First-principles data

When Y/Ta co-doped tetragonal Hf0.5Zr0.5O2 (P42/nmc) with 12.5% Y and 12.5% Ta on the cation sites (stress-free, one quasi-random Hf12Zr12Y4Ta4O64 cell) is calculated with r2SCAN+rVV10, the volume per cation site is 33.72 Å³.